We ran ωB97X-D3(BJ) on Rh(Me-amd)(CO)2 + CH4 → RhH(Me-amd)(CH3)(CO)2 (oxidative addition, gas phase) (Me-amd: N,N'-dimethylacetamidinate) and found that its Hirshfeld partial charge on the Rh atom of the first reactant is 0.22 e, its length of the carbon–hydrogen bond that reacts in the second reactant is 1.10 Å, its Mayer bond order of the reacting C-H bond in the second reactant is 1.00 and its C Hirshfeld charge (reactant 2) is -0.17 e. When the gas-phase oxidative addition Rh(C2H4)2(acac) + HF → RhH(C2H4)2(acac)F (acac: acetylacetonate) is calculated with ωB97X-D3(BJ), the Hirshfeld partial charge on the Rh atom of the first reactant is 0.36 e, the length of the fluorine–hydrogen bond that reacts in the second reactant is 0.93 Å, the Mayer bond order of the reacting F-H bond in the second reactant is 0.97 and the F Hirshfeld charge (reactant 2) is -0.22 e. When the gas-phase oxidative addition Rh(EtCp) + Cl2 → Rh(EtCp)Cl2 is calculated with ωB97X-D3(BJ), the Hirshfeld partial charge on the Rh atom of the first reactant is 0.23 e, the bond length r(Cl–Cl) for the reacting bond of reactant 2 is 1.98 Å, the Mayer bond order (MBO) of the second reactant's reacting Cl–Cl bond is 1.10 and the q(Cl) (Hirshfeld, reacting atom of reactant 2) is 0 e. When the gas-phase oxygen transfer Rh(acac)(cod) + N2O → RhO(acac)(cod) + N2 (acac: acetylacetonate, cod: 1,5-cyclooctadiene) is calculated with ωB97X-D3(BJ), the Hirshfeld partial charge on the Rh atom of the first reactant is 0.34 e, the length of the nitrogen–oxygen bond that reacts in the second reactant is 1.18 Å, the Mayer bond order of the reacting N-O bond in the second reactant is 1.74 and the q(N) (Hirshfeld, reacting atom of reactant 2) is 0.22 e. We ran ωB97X-D3(BJ) on the gas-phase oxidative addition of CH3CH2I to the Rh amidinate Rh(Me-amd)(CO)2 to give Rh(Me-amd)(C2H5)I(CO)2 (Me-amd: N,N'-dimethylacetamidinate) and found that its Hirshfeld partial charge on the Rh atom of the first reactant is 0.22 e, its length of the carbon–iodine bond that reacts in the second reactant is 2.13 Å, its Mayer bond order of the reacting C-I bond in the second reactant is 1.03 and its q(C) (Hirshfeld, reacting atom of reactant 2) is -0.08 e.